Simulation summary

crystal  space group  case  method  remark  result
PbHgSTe  No. 8  -  r2SCAN meta-GGA  -  cell volume per atom 29.7 Å³/atom
MgPt2In  No. 63  -  GGA-PBEsol  -  cell volume per atom 16.4 Å³/atom
ordered Sc0.5In0.25Ga0.25N  No. 99  -  GGA-PBEsol  -  calculated band gap E_g 0.21 eV
ZrTi2TaN4  No. 160  -  optB88-vdW  -  electronic density of states near the Fermi level (within about 0.2 eV) 0.410 states/eV per atom
BaLaAuS3  No. 63  -  GGA-PBEsol  -  cell volume per atom 24.9 Å³/atom
Cd3HgZn2Te6  Cm  -  PET-OMat-S (machine-learned potential)  -  cell volume per atom 34.0 Å³/atom
KSrRhH6  No. 216  +3% biaxial strain in the (110) plane, other dimensions held  r2SCAN meta-GGA  -  static dielectric constant ε_0 8.7
YSc5WO12  No. 1  +2% biaxial strain in the (001) plane  r2SCAN meta-GGA  -  maximum first-shell bond length around oxygen 2.330 Å; (001) out-of-plane strain -1.849 %
MgCN2 (magnesium cyanamide)  No. 194  at 1.5 GPa  GGA-PBEsol  without LO-TO splitting  top zone-centre optical mode 2291 1/cm
La2AgNiSb2  No. 187  -  GGA-PBEsol  -  elastic stiffness constant C33 81.18 GPa; elastic stiffness constant C44 39.35 GPa; direction-averaged ω_p 2.410 eV; in-plane Drude plasma frequency 2.650 eV; intraband plasma energy for polarisation parallel to the c axis 1.838 eV; product of resistivity and electron mean free path, averaged over directions 20.20 10⁻¹⁶ Ω m²
L10 NiPt  -  -  GGA-PBEsol  without LO-TO splitting  top zone-centre optical mode 248 1/cm
Ga4Al3P7  No. 160  -  GGA-PBEsol  -  static dielectric constant ε_0 11.7
TiPd2  No. 139  +2% uniaxial strain along [100]  HSE06 hybrid DFT  -  frequency of the lowest Γ-point optical mode (negative values denote imaginary frequencies) 135.7 1/cm
ordered Ge0.5Si2.5N4  No. 216  -  v2-sregTM  -  calculated minimum vertical band gap 3.755 eV
HfSnSSe3  P3m1  at 4 GPa  HSE06+D3  -  ΔV/V_0 -10.74 %
Hg5SSe3Te  R3m  -  r²SCAN+rVV10  -  calculated band gap E_g 0.00 eV
H4SnP2F2  No. 12  -2% biaxial strain in the (001) plane  DD-PBE0  -  calculated minimum vertical band gap 3.207 eV
CaMgIn  No. 129  at 2 GPa  rMS-RPBEl  -  cell volume per atom 27.5 Å³/atom
Cd5ZnSSe5  No. 146  -  Stillinger-Weber (force field)  without LO-TO splitting  top zone-centre optical mode 355 1/cm
Al4NAs3  Amm2  +3% biaxial strain in the (010) plane, other dimensions held  r²SCAN-L  -  strain energy per atom 18.43 meV/atom; avg. in-plane stress (+ = tension) 5.010 GPa
Sc3MnIn2  No. 123  -  HSE06 hybrid DFT  doubtful: the run may have ended in a false, metastable or unconverged electronic or spin state  spin polarisation in the vicinity of the Fermi level -21.52 %
GaNbO4 (gallium niobate)  No. 216  -  mBEEF  -  electron band mass 0.79 mₑ
SrGaP  No. 129  -  r2SCAN meta-GGA  -  frequency of the lowest Γ-point optical mode (negative values denote imaginary frequencies) -62.63 1/cm
Ba2AlNi3Ge4  No. 21  -  PET-OMat-S (machine-learned potential)  doubtful: the cell and its end members may not have kept one structure  ΔE_mix vs. I4/mmm BaAl2Ge2 and I4/mmm BaNi2Ge2 18.49 meV/atom
C15b MgCu4Sn  -  -  HSEsol  -  electronic density of states near the Fermi level (within about 0.2 eV) 0.115 states/eV per atom
SrBiAsO6  No. 149  -2.4% biaxial strain in the (0001) plane  DSH  -  calculated minimum vertical band gap 5.483 eV
K2SbO3F  No. 107  -  SevenNet-0 (machine-learned potential)  -  frequency of the lowest Γ-point optical mode (negative values denote imaginary frequencies) 125.4 1/cm
CuIr2  P-3m1  -  PET-OMat-S (machine-learned potential)  -  formation energy from the elements 0.06 eV atom⁻¹
InAl3N3P  No. 6  -0.75% biaxial strain in the (001) plane  DFT-LDA  -  calculated band gap E_g 0.00 eV
Y2AsN  No. 123  -  optB88-vdW  without LO-TO splitting  top zone-centre optical mode 285 1/cm
NiCu2  No. 63  -  r²SCAN+rVV10  -  cell volume per atom 10.9 Å³/atom
Zr2SnPtS8  No. 156  on the lattice of Ti2SnPtS8  r²SCAN0  -  calculated band gap E_g 1.94 eV